DFT results

- As2 Ge2 Sr1 in No. 105: DFT (r2SCAN) modulus of elasticity in shear 28 GPa, Young's modulus E 71 GPa
- Tm2O2S (0001) [P-3m1] contacted by RuO2 (100) [P42/mnm]: r2SCAN+rVV10 with HSE06 band edges (remark: this method failed a lab check: a barrier's change between two metals on one substrate; 4f levels left out) Ec − EF at the interface 2.98 eV, EF − Ev at the interface 1.15 eV
- IrGe (011) [Pnma] on top of GaSb (110) [F-43m]: r2SCAN+rVV10 (remark: this method failed a lab check: work of separation) ideal work of separation (W_sep) 1.27 J/m^2
- GaF3 (01-12) [R-3c] on Bi2Se3 (0001) [R-3m]: r2SCAN+rVV10 with HSE06 band edges Ev(film) - Ev(substrate) -7.11 eV, Ec(film) - Ec(substrate) 0.435 eV
- BaHCl (001) [P4/nmm] on KCl (100) [Fm-3m]: r2SCAN+rVV10 with HSE06 band edges Ev(film) - Ev(substrate) 2.36 eV, Ec(film) - Ec(substrate) 0.200 eV
- Fm-3m CaF2(111) on P63/mmc GaSe(0001), fit 2: r2SCAN+rVV10 ideal work of separation (W_sep) 0.205 J/m^2, shortest interatomic distance across the interface 3.09 Å, interface dipole (ID) 0.154 eV
- GaN/In0.125Al0.875N, strained to In0.125Al0.875N (10−10): HSE06+SOC (remark: this method failed a lab check: barrier for holes) Ev(first layer) - Ev(second layer) 0.546 eV
- LiF (001)–Pd (001) interface: r2SCAN+rVV10 interface spacing 2.73 Å